First-principles data

PET-OMAD-S (machine-learned potential) run on RbLaAl2As2 (Pm) finished: E_f = -0.46 eV/atom
PET-MAD-S 1.6 (machine-learned potential) run on orthorhombic W3Ti5Si6Ge2 (Pmm2) finished: E_f = -0.27 eV/atom
DFT-PBEsol run on trigonal ordered ZnSe0.5Te0.5 (P3m1) finished: E_f = -0.50 eV/atom
DFT-PBE run on trigonal TaRuN2 (P-3m1) finished: E_f = -0.24 eV/atom
PET-OMat-S+D3(BJ) (machine-learned potential) run on trigonal ordered In0.25Ga0.75Te (P3m1) finished: E_f = -0.29 eV/atom
DFT-PBE run on InGa3Sb2P6 (P-4m2) (remark: doubtful: it includes the strain energy of another functional's geometry) finished: E_f = -0.01 eV/atom
DFT-r2SCAN run on tetragonal ThPb (I41/amd) finished: E_f = -0.37 eV/atom
PET-OMat-S (machine-learned potential) run on orthorhombic ordered InP0.5As0.5 (Pmn21) finished: E_f = -0.22 eV/atom